We ran DD-PBE0 on HSE06 geometries on Pd at the Al position (Pd_{Al}) in aluminum nitride (charge +2, spin 1/2, about Cs symmetry, nucleus: Al with 4 N at 1.86 to 1.90 Å, 3.21 Å from the atom with the most spin, mean of 2 alike) (remark: the isotropic part lacks core polarization) and found that its isotropic ²⁷Al hyperfine coupling a is -4.04 MHz and its axial ²⁷Al hyperfine coupling b (A∥ = a + 2b) is 1.63 MHz.